LDA gives SnS-type SnSiS₂ monolayer, SiS side up and SnS side down (uniform polarization switching, lattice not relaxed along the path) (remark: not checked against measurements; the gap closes away from the polar form, so it's sensitive to the k-mesh) a polarisation switching barrier of 306.10 meV per 4-atom cell.